First-principles data

We ran r²SCAN+rVV10 on MgRuB [Fddd] and found that its magnetic moment is 0.00 μ_B/atom. When sulphotsumoite (Bi3Te2S) is calculated with r²SCAN+rVV10, the magnetic moment is 0.00 μ_B/atom. When Na3SnF7 [Imma] is calculated with r²SCAN+rVV10, the magnetic moment is 0.00 μ_B/atom. We ran r²SCAN+rVV10 on Li2ZnGe3 [P3m1] and found that its magnetic moment is 0.00 μ_B/atom. When Ba5Sb2O2 [Pnma] is calculated with hybrid DFT (HSE06), the magnetic moment is 0.00 μ_B/atom. When BeGa2Te4 [I-4] is calculated with r²SCAN+rVV10, the magnetic moment is 0.00 μ_B/atom. When Ce2Ag5CdTe6 [P1] is calculated with r²SCAN+rVV10, the magnetic moment is 0.21 μ_B/atom. We ran r²SCAN+rVV10 on Ti2V2Co [I4/mmm] and found that its magnetic moment is 0.00 μ_B/atom. We ran DFT (r2SCAN) on MgAg2Cd2 [C2/m] and found that its magnetic moment is 0.00 μ_B/atom. We ran DFT (r2SCAN) on CaCrSi2O6 [C2/c] and found that its magnetic moment is 0.00 μ_B/atom. We ran DFT (r2SCAN) on NbMnSi [P-62m] and found that its magnetic moment is 0.00 μ_B/atom. When RbAs [P212121] is calculated with DFT (r2SCAN), the magnetic moment is 0.00 μ_B/atom.